Calculated properties

monoclinic Cr2Tl4F2I5Cl in #12
functional: r2SCAN
density: 6.350 g cm⁻³
avg. NN distance rNN: 2.762 angstrom
lattice parameter a: 7.040 angstrom
unit cell dimension b: 18.30 angstrom
unit cell dimension c: 7.040 angstrom
conventional-cell β: 110.0 degrees

monoclinic Cd2K2F2BrCl3 in #6
functional: HSE06
density: 3.138 g cm⁻³
avg. NN distance rNN: 2.446 angstrom
lattice parameter a: 7.515 angstrom
unit cell dimension b: 4.045 angstrom
unit cell dimension c: 9.759 angstrom
conventional-cell β: 109.8 degrees

CuAgCl8 in C2
functional: r2SCAN+D3(BJ)
density: 2.796 g cm⁻³
avg. NN distance rNN: 2.150 angstrom
lattice parameter a: 6.831 angstrom
unit cell dimension c: 6.306 angstrom
conventional-cell β: 106.4 degrees
average distance from Ag to its 4 nearest neighbors: 2.448 angstrom

orthorhombic LuYCaO4 in #36
functional: r2SCAN
density: 6.333 g cm⁻³
avg. NN distance rNN: 2.229 angstrom
lattice parameter a: 3.271 angstrom
unit cell dimension b: 10.89 angstrom
unit cell dimension c: 10.83 angstrom
average distance from Lu to its 6 nearest neighbors: 2.250 angstrom